With r2SCAN ΔSCF on r2SCAN+rVV10 geometries, we obtain for a surface Mo atom (bonded to H and 10 Mo, and to C of the adsorbate; level with the adsorbate-free surface's top heavy atom; one of 2 alike) beside reacted EtI (split into C2H5 (on Mo) and I (on Mo)) on clean Mo(110) surface (surface coverage 0.89 nm⁻²) (remark: its lab check passed, but had no case like this; other products may be lower) a Mo 3d5/2 binding energy (referenced to the Fermi level, calibrated to one measured line) of 227.70 eV, a Mo 3d5/2 BE shift from the substrate signal of -0.20 eV, a Mo 3d5/2 core-level shift excluding final-state screening, relative to the same line of the substrate of -0.10 eV and a Mo 3d5/2 final-state shift vs. the substrate line of -0.10 eV.